Simulation summary

1. ZnTiSiO5 [Cc], Bi substituting for Si (Bi(Si)), 1 in every 4 substituted: B3PW91 theoretical widest DOS gap near the Fermi level E_F 1.918 eV, theoretical energy gap between occupied and unoccupied states 1.694 eV, total magnetic moment per cell 1 Bohr magnetons, maximum atom-resolved spin moment 0.197 Bohr magnetons
2. K3NbSe2Te2 [Fmm2], neutral Te antisite on the Se site (Te(Se)), calculated in a cell of 32 atoms: PBE0 theoretical widest DOS gap near the Fermi level E_F 2.566 eV, theoretical energy gap between occupied and unoccupied states 2.566 eV